We ran mBEEF on AgGdOSe in P4/nmm, #129 ((001) in-plane biaxial strain of +4.5%) and found that its magnetic moment is 1.8 μ_B/atom.
When AgCuPt2Mn4 in C222, #21 ((001) in-plane biaxial strain of +2%) is calculated with hybrid DFT (HSE06) (remark: doubtful: the result may have an error that comes from the set-up or the analysis), the magnetic moment is 0.0 μ_B/atom.
We ran MS-PBEl on V6AlGa in P-4m2 (-1% biaxial strain in the (001) plane) and found that its magnetic moment is 0.3 μ_B/atom.
We ran DFT-PBEsol on PdCoPt2 in P4/mmm and found that its magnetic moment is 0.7 μ_B/atom.
When double perovskite MoMnBa2O6 is calculated with HSEsol, the magnetic moment is 0.5 μ_B/atom.
When AlNiIrCo in Pmmm, #47 is calculated with MS-B86bl, the magnetic moment is 0.5 μ_B/atom.
We ran hybrid DFT (HSE06) on Co2SrO3 in Cmmm, #65 ([001]–[010] shear strain: +1.12%) (remark: doubtful) and found that its magnetic moment is 0.3 μ_B/atom.
When Co2IrGeSi2 in Amm2, #38 is calculated with DFT (LDA), the magnetic moment is 0.0 μ_B/atom.